DFT-LDA predicts that trigonal ordered SnS1.5Te0.25Se0.25 (P3m1) (remark: doubtful: it includes the strain energy of another functional's geometry) has a formation energy of -0.41 eV per atom.
DFT (PBEsol) predicts that hexagonal LaRhP (P-6m2) has a formation energy of -1.25 eV per atom.
N12 gives Si6CSn3Ge2 (C2) (remark: doubtful: it includes the strain energy of another functional's geometry) a formation energy of 0.28 eV per atom.
PET-MAD-S 1.6 (machine-learned potential) predicts that rhombohedral Pb3GeS4 (R-3m) has a formation energy of -0.55 eV per atom.
hybrid DFT (HSE06) predicts that monoclinic ordered Sr2Cd0.5Hg0.5PAs (Pm) has a formation energy of -0.94 eV per atom.
WC gives ZrTa5Pt2 (P-4m2) (remark: doubtful: it includes the strain energy of another functional's geometry) a formation energy of -0.44 eV per atom.
PET-MAD-S 1.6 (machine-learned potential) predicts that hexagonal CsBeP (P-6m2) has a formation energy of -0.47 eV per atom.
AM05 predicts that LiTiPdIn (F-43m) has a formation energy of -0.48 eV per atom.
r2SCAN+SOC predicts that tetragonal Ru3Zn (I4/mmm) has a formation energy of 0.15 eV per atom.
DFT (r2SCAN) predicts that monoclinic TiTaAl6 (C2/m) has a formation energy of -0.41 eV per atom.
DFT (r2SCAN) gives tetragonal NaCa2SbO (P4/mmm) a formation energy of -1.86 eV per atom.
SevenNet-l3i5 (machine-learned potential) gives tetragonal ordered KBa0.5Sr0.5Sb (P-4m2) a formation energy of -0.72 eV per atom.